Compound  Space group  Case  Functional  Remark  Work function [eV]
Ta2CN(11-20)  P-6m2  7.4 Å film  MS1  -  4.34
Y3CuAl3Ge2(10-10)  P-62m  6.0 Å film  HSE06 hybrid DFT  doubtful  3.14